formula; space group; system; functional; remark; result; experiment
orthorhombic Ga2In2N3As; Pmm2; on the lattice of In2Al2N3As; HSE06; -; lowest optical phonon at the zone centre (negative if imaginary) 56.22 cm⁻¹; -
NaCd2AlSe3S; Cm; -; r²SCAN; -; "lowest optical phonon at the zone centre (negative if imaginary) 51.39 cm⁻¹; mean electronic relative permittivity 5.113; long-wavelength refractive index (mean over directions) 2.261"; -
rhombohedral SrRbCsS2O8; R3m; -; r2SCAN+D3(BJ); -; "lowest optical phonon at the zone centre (negative if imaginary) -47.98 cm⁻¹; mean electronic relative permittivity 2.563; long-wavelength refractive index (mean over directions) 1.601; birefringence (extraordinary less ordinary index) -0.014"; -
monoclinic SnCa2Ba3S6; C2; -; PBEsol; -; "lowest optical phonon at the zone centre (negative if imaginary) 63.51 cm⁻¹; mean electronic relative permittivity 6.013; long-wavelength refractive index (mean over directions) 2.452"; -
L21 AlCo2Ta; -; -2.25% biaxial strain in the (001) plane, other dimensions held; EAM (force field); -; lowest optical phonon at the zone centre (negative if imaginary) 201.1 cm⁻¹; -
tetragonal VWSi2; P4mm; -; PBEsol; -; "lowest optical phonon at the zone centre (negative if imaginary) 185.7 cm⁻¹; resistivity from phonons at 300 K (in the basal plane) 18.51 μΩ cm; resistivity from phonons at 300 K (along c) 85.13 μΩ cm; electron-phonon coupling constant λ 0.346; electrons' mean free path at 300 K 6.758 nm"; -
SnZrS2Te2; Cm; -; rVV10; -; lowest optical phonon at the zone centre (negative if imaginary) 30.45 cm⁻¹; -
monoclinic InPS2Se2; C2; -; PBEsol; -; "lowest optical phonon at the zone centre (negative if imaginary) 49.63 cm⁻¹; mean electronic relative permittivity 6.973; mean lattice thermal conductivity at 300 K 1.441 W/(m K); mean lattice thermal conductivity at 300 K with a single isotope of each element 1.456 W/(m K); long-wavelength refractive index (mean over directions) 2.641"; -
tetragonal MoNaLiO4; I-4; -; SevenNet-0 (machine-learned potential); -; lowest optical phonon at the zone centre (negative if imaginary) 123.5 cm⁻¹; -
rhombohedral Te2As2Se; R-3m; -; rev-vdW-DF2; -; lowest optical phonon at the zone centre (negative if imaginary) 52.94 cm⁻¹; -
tetragonal CuAg2Mg; I4/mmm; -2.4% biaxial strain in the (110) plane; HSE06; -; lowest optical phonon at the zone centre (negative if imaginary) 91.18 cm⁻¹; -
Ga3Al2AsSb4; Imm2; +1.5% uniaxial strain along [010], other dimensions held; PET-OMat-S (machine-learned potential); -; lowest optical phonon at the zone centre (negative if imaginary) 45.24 cm⁻¹; -
monoclinic Al2Cu3Ag2; C2/m; -2% uniaxial strain along [001]; r²SCAN; -; lowest optical phonon at the zone centre (negative if imaginary) 80.26 cm⁻¹; -
cubic PtZr3; Pm-3n; -; SevenNet-0 (machine-learned potential); -; lowest optical phonon at the zone centre (negative if imaginary) 46.47 cm⁻¹; -
InGaN2; R3m; -; PET-MAD-S 1.6 (machine-learned potential); -; lowest optical phonon at the zone centre (negative if imaginary) 65.46 cm⁻¹; -
rhombohedral ZnHg4Se2Te3; R3m; -; rev-vdW-DF2; doubtful: the pseudopotential, basis or grid may have caused an error; lowest optical phonon at the zone centre (negative if imaginary) -65.78 cm⁻¹; -
AlTe; R-3m; -; r2SCAN+D3(BJ); -; "lowest optical phonon at the zone centre (negative if imaginary) 51.89 cm⁻¹; lattice thermal conductivity along the c axis at 300 K 1.499 W/(m K)"; -
geversite (PtSb2); -; -2.25% biaxial strain in the (001) plane; LDA; -; lowest optical phonon at the zone centre (negative if imaginary) 74.83 cm⁻¹; -
cubic BNbO4; F-43m; -; SevenNet-0 (machine-learned potential); -; lowest optical phonon at the zone centre (negative if imaginary) -51.36 cm⁻¹; -
pyrite FeS2; Pa-3; at 5 GPa; PBEsol; -; "lowest optical phonon at the zone centre (negative if imaginary) 228.4 cm⁻¹; mean lattice thermal conductivity at 300 K 60.80 W/(m K); mean lattice thermal conductivity at 300 K with a single isotope of each element 66.37 W/(m K)"; FeS2 (pyrite, Pa-3) at ambient pressure: thermal conductivity = 38.9 W/(m K) (single crystal, 295 K)
trigonal ZrScMg; P3m1; -; PBEsol; -; "lowest optical phonon at the zone centre (negative if imaginary) 100.9 cm⁻¹; resistivity from phonons at 300 K (in the basal plane) 72.33 μΩ cm; resistivity from phonons at 300 K (along c) 100.5 μΩ cm; electron-phonon coupling constant λ 0.710; electrons' mean free path at 300 K 2.291 nm"; -
triclinic Al2BaSiSe6; P1; +2.4% biaxial strain in the (010) plane, other dimensions held; r²SCAN; -; lowest optical phonon at the zone centre (negative if imaginary) 39.79 cm⁻¹; -
trigonal V4TaCN4; P3m1; -; SevenNet-0 (machine-learned potential); -; lowest optical phonon at the zone centre (negative if imaginary) 56.22 cm⁻¹; -
Na2TeCl2Br4; I4/m; -; HSE06; doubtful: it relaxed to a cell whose proportions differ from the given one's by over 8%; lowest optical phonon at the zone centre (negative if imaginary) -38.01 cm⁻¹; -
rhombohedral PbSrNa2I6; R3; -; PBEsol; -; "lowest optical phonon at the zone centre (negative if imaginary) 28.29 cm⁻¹; mean electronic relative permittivity 4.230; long-wavelength refractive index (mean over directions) 2.057; birefringence (extraordinary less ordinary index) 0.007"; -
cubic Fe4TiTa; F-43m; -; r²SCAN; doubtful; lowest optical phonon at the zone centre (negative if imaginary) 136.5 cm⁻¹; -
tetragonal Sr2Ge3Al5; P-4m2; -; PET-MAD-S 1.6 (machine-learned potential); -; lowest optical phonon at the zone centre (negative if imaginary) 59.32 cm⁻¹; -
trigonal B3N2As; P3m1; -; r²SCAN; -; lowest optical phonon at the zone centre (negative if imaginary) 195.2 cm⁻¹; -
monoclinic Ag3AsS2Te2; C2; on the lattice of Ag3SbS2Te2; r²SCAN; -; lowest optical phonon at the zone centre (negative if imaginary) 25.07 cm⁻¹; -
cubic GaZnZr; F-43m; -; PET-OMat-S (machine-learned potential); -; lowest optical phonon at the zone centre (negative if imaginary) 165.5 cm⁻¹; -
ScInN2; Pmn21; -; r²SCAN; -; "lowest optical phonon at the zone centre (negative if imaginary) 100.1 cm⁻¹; mean lattice thermal conductivity at 300 K 38.77 W/(m K); mean lattice thermal conductivity at 300 K with a single isotope of each element 38.91 W/(m K)"; -
CsO; Cmce; +2.25% uniaxial strain along [010]; r²SCAN; -; "lowest optical phonon at the zone centre (negative if imaginary) 35.45 cm⁻¹; mean electronic relative permittivity 3.013; long-wavelength refractive index (mean over directions) 1.736"; -